Calculated properties

| formula | symmetry | case | method | remark | result | experiment |
|---|---|---|---|---|---|---|
| hafnium titanium nitride (HfTi2N3) | P-3m1 | (10-10) slab, 5.3 Å slab | PBEsol | - | work function φ 4.1 eV | - |
| ZrWC2 | P-6m2 | (11-20) surface, 6.1 Å film | AM05 | doubtful: it includes the strain energy of another functional's geometry | surface energy 2.7 J m⁻² | - |
| chalcopyrite zinc silicon diarsenide | I-42d | - | PET-OMat-S+D3(BJ) (machine-learned potential) | - | ΔHf -0.1 eV/atom | formation enthalpy = -92.9 kJ/mol |
| FeCr2S4 (iron thiochromite) | Fd-3m | neutral S self-interstitial, 28-atom supercell, referenced to the pure elements | r2SCAN | doubtful: it includes the strain energy of another functional's geometry | E_form 5.1 eV | - |
| Co-Ni-Cu compound CoNiCu | P3m1 | (11-20) slab, 5.0 Å slab | PBE | - | ⟨dNN⟩ 2.398 Å; vertical distance between the film's topmost and bottommost nuclei 3.733 Å; minimum interatomic distance 2.357 Å | - |
| lithium bismuth chloride (LiBiCl4) | C2/m | ultrathin sheet, 1L | PBE+D3(BJ) | - | ⟨dNN⟩ 2.635 Å; thickness t measured between outermost atomic centres 3.137 Å; lattice constant a 3.907 Å; unit-cell parameter b 6.618 Å | - |
| Al5AsIn2Sb6 | Cm | - | PET-MAD-S 1.6 (machine-learned potential) | - | volume per atom 30 Å^3/atom | - |
| CCrNTi(11-20) surface | R3m | 8.9 Å slab | PBEsol | not the ground state | surface energy 2.6 J m⁻² | - |